Calculated properties

Crystal & Space group & System & Method & Work function Φ [eV] \\
\hline
WNiBe(0 0 1) slab & Pnma, No. 62 & NM calculation & r²SCAN & 4.4 \\